Au3Ni [P4/mmm, tetragonal] by PET-OMat-S (machine-learned potential) => formation energy 0.0 eV/atom
PbPtSe [Pca21, orthorhombic] by rev-vdW-DF2 => formation energy -0.3 eV/atom
Cd3Hf2In6La [C2/m, monoclinic] by AM05 (remark: doubtful: it includes the strain energy of another functional's geometry) => formation energy -0.2 eV/atom
Co2Ge2LaZr [P-3m1, trigonal] by MACE-MPA-0 (machine-learned potential) => formation energy -0.7 eV/atom
AsOYZn [R-3m, rhombohedral] by r2SCAN+D3(BJ) => formation energy -2.1 eV/atom
Ge4Si2W3 [C2, monoclinic] by HSE => formation energy 0.0 eV/atom
TaTi2W3 [P3m1, trigonal] by DFT-LDA (remark: doubtful: it includes the strain energy of another functional's geometry) => formation energy 0.0 eV/atom
O8Pb6Si [F-43m, cubic] by GGA-PBEsol => formation energy -1.5 eV/atom
CaCdGe [P4/nmm] by PET-OMat-S (machine-learned potential) => formation energy -0.4 eV/atom
AgCdCuPbSe4 [I-4, tetragonal] by PET-OMat-S (machine-learned potential) => formation energy -0.3 eV/atom
SrMg3Ga [Cmcm] by GGA-PBEsol => formation energy -0.1 eV/atom
HfTiZrSn [P4mm] by r²SCAN => formation energy -0.2 eV/atom